Formula & Case & Functional & Remark & Result \\
\hline
the reaction SiH3CH3* → CH3* + SiH3* on Si-terminated NbSi2(10-12) precovered with 9.1 Cl per nm² & 1.53 nm² cell & r2SCAN+rVV10//rev-vdW-DF2 & the same calculation in rev-vdW-DF2 missed its lab check on clean surfaces' barriers; the layer has a lower arrangement that the search missed; the surface itself rearranges; the layer rearranges into a lower form than its reference; the search may have missed a lower arrangement of the layer; may include a further rebuilding of the surface; the clean surface was searched harder than the layer; only an estimate, as no saddle converged; it binds differently on the clean surface & TS energy shift, covered minus clean surface, gas-referenced 0.71 eV \\
Mn interstitial in a-Si3N4 & charge q = +3, E_F − E_VBM = E_g/2, mean of the per-cell minimum-energy sites & r2SCAN+rVV10 on r2SCAN geometries & not checked against measurements; a learned potential made the glass; charge or spin leaves the guest in some cells; the guest binds to a flaw of the glass in some cells; the glass settled further in some cells & formation energy in the Mn-rich limit (bulk Mn reference) 2.62 eV; solution energy relative to a free Mn atom -0.83 eV \\
MoS2 monolayer with an H adatom density of 2.9 nm⁻² & 1.40 nm² surface cell & HSE06//r2SCAN+rVV10 & a rebuilt layer, which a real surface needn't reach & valence band edge of the slab, referenced to the vacuum level -5.47 eV; LUMO energy of the slab with respect to the vacuum level -4.04 eV \\
isolated Y adatom on Au(100) & - & r2SCAN+rVV10 & this method missed its lab check on metal adatoms; the adatom is metastable, as it's lower once it enters or rearranges the surface & E_ads (vs. isolated atom, negative = bound) -5.587 eV \\
C at the Si site with added H near the SiO2/Si(001) interface, interface structure 3 & z = 3.6 Å into Si, with z = 0 at interface 1 & r2SCAN & one site in one model; shallow levels aren't counted & equilibrium trap charge state with E_F at E_v of Si 0.00 e; stable charge q with the Fermi energy at the bottom of the Si conduction band -1 e \\
reaction Al(N(CH3)2)(Cp)* → Al(N(CH3)2)* + (Cp)* on Al/Cu-terminated η2-CuAl(001) (axes b < c < a) & - & rev-vdW-DF2 & - & TS Al···C distance (bond cleavage) 2.56 Å; rigid-slab imaginary frequency at the first-order saddle point, given as a positive number 45 cm^-1; net Bader charge on the adsorbate in the activated complex -0.62 e; ΔE_ZPE‡ for the forward reaction -0.03 eV \\
In atom at the Σ3 twist boundary on the (110) plane of bcc Mo & replacing the least crowded molybdenum atom, one solute atom for every 0.84 nm² & r2SCAN & this method missed its lab check & E_seg relative to a substitutional site in bulk Mo (negative if bound) -0.05 eV \\
anatase TiO2(001) hydroxylated to 4.7 terminal OH groups/nm² & C atom (bonded to N and 2 C; C-N 1.35 Å, C-C 1.40 to 1.41 Å) of intact adsorbed benzotriazole, adsorbed at a surface density of 0.78 × 10¹⁴ per cm² & r2SCAN ΔSCF on r2SCAN+rVV10 geometries & its lab check passed, but had no case like this; the real surface's full reconstruction is left out & BE(C 1s) relative to E_vac of the surface prior to adsorption (single-line experimental calibration) 291.72 eV \\
α-cristobalite SiO2(101) with 4.9 × 10¹⁴ F atoms per cm² & etch step (*O)2SiF2 + F(g) → (*O)SiF3 + *O• (F• breaking the Si-O back bond, from the Si side; once the site has reacted with 1 HF), 1.63 nm² surface cell & transition-state theory on ωB97M-V//r2SCAN+rVV10 & r2SCAN+rVV10 missed its lab check on barriers; a barrierless path may exist; a structure isn't fully relaxed; semilocal DFT tends to lower or remove radicals' barriers & log10 of the reaction rate per free site (s⁻¹) from the gas at 1 Torr and 25 °C 3.1; log10 of the reaction rate per free site (s⁻¹) from the gas at 1 Torr and 250 °C 3.5; log10 of the reaction rate per free site (s⁻¹) from the gas at 1 Torr and 600 °C 3.8 \\
Sc-doped polar orthorhombic Hf0.5Zr0.5O2 (Pca2₁) with Sc on 12.5% of cation sites and charge-compensating vacancies on 3.12% of O sites & epitaxially strained to the (001) plane of the polar phase at 0% biaxial strain, in its own lowest-energy orientation, single Hf14Zr14Sc4O62 SQS & HSE06 on r2SCAN+rVV10 geometries & not checked against measurements & ΔE relative to the polar Pca2_1 film 0.0 meV per formula unit \\
gas-phase dissociative ionization e⁻ + Nb(O)Et3 → Nb(O)Et2 + C2H5⁺ + 2 e⁻ & - & ωB97M-V//ωB97X-D3(BJ) & not checked against measurements & 0 K thermochemical threshold energy 10.63 eV \\
4H-silicon carbide & P-Be pair (P_Si–Be_Si), 4H polytype, charge 0, spin 1/2, on the hexagonal site of Si and the quasi-cubic site of Si, about C1 symmetry, nucleus: Si with 4 C at 1.86 to 1.90 Å, 1.86 Å from the atom with the most spin, the highest in isotropic coupling's size of 3 such & r2SCAN on HSE06 geometries & - & net spin within the atom's Voronoi cell 0.004 electrons \\
AlN(10-10) surface with one NH2 on every surface Al atom and one H on every surface N atom & etch step *Al + *NH + HCl(g) + H2O(g) → *Al-Cl + *NH-H + H2O(g) (HCl splitting its H-Cl bond over Al and NH, with H2O as the proton's relay), 0.93 nm² surface cell & HSE06-D3(BJ)//r2SCAN+rVV10 & not checked against measurements & reaction energy from separated reactants to separated products 1.48 eV \\
antipolar orthorhombic (Pbca) HfO2 co-doped with 6.25 cat.% Al and 6.25 cat.% Nb & epitaxially strained to the (001) plane of the polar phase at -2% biaxial strain, in its own lowest-energy orientation, single Hf28Al2Nb2O64 SQS & r2SCAN & not checked against measurements & shortest edge length of the pseudo-cubic unit cell 4.891 Å; middle pseudocubic lattice parameter 5.152 Å; max(a_pc, b_pc, c_pc) 5.200 Å \\
amorphous InGaZnO4 with 6.9 OH/nm² & band of the O-H stretch of hydrogen-bonded OH bonded to Ga and In (the higher in wavenumber of 2 such; one mode per cell) at the reacting site before the step O-H* + O-SiH2(NEt2)* → (O)2SiH2* + HNEt2 (earlier: SiH2(NEt2)2 binds at O-H and loses NEt2 as HNEt2), cell area 1.2 nm² & PBEsol & such values missed their lab check in r2SCAN+rVV10; one small patch, and a learned potential made the glass & ω_harm 3193 cm^-1 \\
rutile TiO2 with 1 In for Ti and 1 F for O in 16 formula units & lowest arrangement found, stress-free, space group Cm & r2SCAN+rVV10 & not checked against measurements & mean Ti–X distance (X = bonded atom) 1.952 Å; shortest Ti–ligand distance 1.796 Å; effective co-ordination number of titanium 5.9; Δr_max(Ti) from the ideal site 0.21 Å; mean In–X distance (X = bonded atom) 2.099 Å; shortest In–ligand distance 2.071 Å \\